formula  method  remark  electronic energy of reaction [eV]  free energy change of the reaction at 200 °C, 1 bar of each gas [eV]  free energy change of the reaction at 300 °C, 1 bar of each gas [eV]  free energy change of the reaction at 400 °C, 1 bar of each gas [eV]
the reaction WO2Cl2(g) + 3 H2(g) → W(s) + 2 HCl(g) + 2 H2O(g)  rev-vdW-DF2  this method missed its lab check, putting depositions too far uphill  0.78  1.00  0.97  0.95
reaction TiCpCl3(g) + 7/2 SiH3CH3(g) → TiSi2(s) + 17/6 CH3CCH(g) + 3/2 SiCl2(g) + 22/3 H2(g)  RPBE//rev-vdW-DF2  this method missed its lab check, putting depositions too far uphill  9.16  3.98  3.07  2.14